Simulation summary

OsRhPtNi (Pmmm) was studied in PBEsol+DMFT, where its largest lasting moment of a d shell in the paramagnet equals 0.131 μB, its largest instantaneous moment of a d shell equals 1.263 μB and its mass enhancement of the quasiparticles equals 1.168.
Within revTPSS, Pd₂Au₃NiIn₃ (P6̄2m) (under an applied pressure of 5 GPa) is found to have a density of states within about 0.2 eV of the Fermi level of 0.381 states/eV per atom.
Within mBEEF, NbMo₂O₆ (P4₂/mnm) (remark: doubtful: it includes the strain energy of another functional's geometry) is found to have a formation energy of -2.26 eV/atom.
CaCuO₂ (Cmmm) was studied in DFT-PBEsol, where its lattice constant a equals 5.360 Å, its lattice constant b equals 10.97 Å, its lattice constant c equals 3.138 Å, its density equals 4.881 g/cm³ and its mean distance to the nearest neighbour equals 2.051 Å.
Sr₉Cd₄Bi₉ (Pbam) was studied in MACE-MPA-0 (machine-learned potential), where its volume equals 35.6 Å³/atom.
Within rVV10, C₆H₉N₃S₂ (P2₁) (under an applied pressure of 0.5 GPa) is found to have a longest distance from C to its first shell of neighbours of 1.689 Å and a change in volume of -5.874 %.
Within r²SCAN+rVV10, ZrMnNi₄Te₆ (Pm) (remark: doubtful) is found to have a mean distance from the Mn site to its 10 nearest neighbours of 2.822 Å.
Al₃GaN₃P (Cm) was studied in DFT-PBEsol, where its energy relative to the Pm order equals -1.984 meV/atom.
Within EV93, EuPd₃B (Pm3̄m) is found to have a density of states within about 0.2 eV of the Fermi level of 1.830 states/eV per atom, a spin polarisation near the Fermi level of 58.94 % and a largest spin moment on one atom of 6.483 μB.
Within DFT (LDA), Cu₂MnGa (Fm3̄m) is found to have a density of states within about 0.2 eV of the Fermi level of 0.337 states/eV per atom, a mean Fermi velocity of 7.314 10⁵ m/s, a spin polarisation near the Fermi level of 0.62 % and a largest spin moment on one atom of 3.460 μB.
SrCu₂GeSe₄ (I4̄2m) was studied in DFT-HSE06 (remark: doubtful: it includes the strain energy of another functional's geometry), where its formation energy equals -0.80 eV/atom.
Within r²SCAN+D3(BJ), MoS₂ (R3̄m) (at the lattice parameters of NbS₂) is found to have a computed band gap of 0.00 eV.
BaCa5O6 (C2/m) was studied in DFT-r2SCAN (remark: doubtful), where its electron effective mass equals 0.56 m_e.
Rb₂K₂HgP₂ (R3̄m) was studied in BEEF-vdW, where its elastic Debye temperature equals 154.0 K.
Pt₃Cu₂ (R3̄m) was studied in DFT-PBEsol, where its bulk modulus equals 242 GPa.
Within MN15-L, TiAgGa (P6₃/mmc) is found to have a density of states within about 0.2 eV of the Fermi level of 0.863 states/eV per atom.